Calculated properties

PBE0+D3(BJ)-ATM gives Na2Cu2TeO6 in C2/m a calculated widest gap in the density of states around EF of 4.687 eV, a calculated energy gap between occupied and unoccupied states of 4.687 eV and a max. atomic spin moment ms of 0.737 Bohr magnetons.